Within r²SCAN, YRhGa₆ in P4/mmm, no. 123 is found to have an Y 4d partial density of states at the Fermi level per eV per Y atom of 0.38, a Rh 4d partial density of states at the Fermi level per eV per Rh atom of 0.28, a Ga 4s partial density of states at the Fermi level per eV per Ga atom of 0.039 and a Ga 4p partial density of states at the Fermi level per eV per Ga atom of 0.21.
TiV4Ga in Cmmm was studied in r²SCAN, where its Ti 3d partial density of states at the Fermi level per eV per Ti atom equals 0.31, its V 3d partial density of states at the Fermi level per eV per V atom equals 0.70, its Ga 4s partial density of states at the Fermi level per eV per Ga atom equals 0.036 and its Ga 4p partial density of states at the Fermi level per eV per Ga atom equals 0.23.
Ca₆Ag₂Sn₇ in C2/m, no. 12 was studied in r²SCAN, where its Ca 3d partial density of states at the Fermi level per eV per Ca atom equals 0.20, its Ag 4d partial density of states at the Fermi level per eV per Ag atom equals 0.058, its Sn 5s partial density of states at the Fermi level per eV per Sn atom equals 0.032 and its Sn 5p partial density of states at the Fermi level per eV per Sn atom equals 0.32.
La₉Al₃O₂ in P-3m1, no. 164 was studied in r²SCAN, where its La 5d partial density of states at the Fermi level per eV per La atom equals 0.79, its La 4f partial density of states at the Fermi level per eV per La atom equals 0.093, its Al 3p partial density of states at the Fermi level per eV per Al atom equals 0.22 and its O 2p partial density of states at the Fermi level per eV per O atom equals 0.047.
SrIr₂PdGa₄ in R-3m, no. 166 was studied in r²SCAN, where its Sr 4d partial density of states at the Fermi level per eV per Sr atom equals 0.38, its Ir 5d partial density of states at the Fermi level per eV per Ir atom equals 0.48, its Pd 4d partial density of states at the Fermi level per eV per Pd atom equals 0.21, its Ga 4s partial density of states at the Fermi level per eV per Ga atom equals 0.039 and its Ga 4p partial density of states at the Fermi level per eV per Ga atom equals 0.26.
Within r2SCAN+U, Ni₃V(PO₄)₄ in Pm, no. 6 is found to have a Ni 3d partial density of states at the Fermi level per eV per Ni atom of 0.11, a V 3d partial density of states at the Fermi level per eV per V atom of 0.030, a P 3p partial density of states at the Fermi level per eV per P atom of 0.003 and an O 2p partial density of states at the Fermi level per eV per O atom of 0.077.
Within r²SCAN, Pr₃Ni₆Ga₂ in Im-3m, no. 229 is found to have a Pr 5d partial density of states at the Fermi level per eV per Pr atom of 0.81, a Ni 3d partial density of states at the Fermi level per eV per Ni atom of 0.44, a Ga 4s partial density of states at the Fermi level per eV per Ga atom of 0.033 and a Ga 4p partial density of states at the Fermi level per eV per Ga atom of 0.72.
ScAg2Ga2 in R-3m was studied in r²SCAN, where its Sc 3d partial density of states at the Fermi level per eV per Sc atom equals 0.66, its Ag 4d partial density of states at the Fermi level per eV per Ag atom equals 0.050, its Ga 4s partial density of states at the Fermi level per eV per Ga atom equals 0.044 and its Ga 4p partial density of states at the Fermi level per eV per Ga atom equals 0.27.